Calculated properties

r2SCAN run on V2GeO6 [C2/m], in the ferromagnetic phase finished: density of states within about 0.4 eV of the Fermi energy = 0.354 states/eV per atom, spin polarization P close to the Fermi level = 99.89 %, maximum local spin moment = 1.038 μ_B
PET-MAD-S 1.6 (machine-learned potential) run on HfSn3S7Te [P3m1] (remark: doubtful: it includes the strain energy of another functional's geometry) finished: E_form = -0.8 eV atom⁻¹
RPA@r²SCAN run on RhCu7 [Fm-3m] (remark: doubtful: it includes the strain energy of another functional's geometry) finished: E_form = 0.0 eV atom⁻¹
vdW-DF2 run on ordered Ti0.25Zr0.75S1.5Se0.5 [R-3m] finished: GH = 25.16 GPa, E_VRH = 62.73 GPa, elastic constant C11 = 73.14 GPa, elastic constant C12 = 23.11 GPa, elastic constant C13 = 22.60 GPa, elastic constant C33 = 89.38 GPa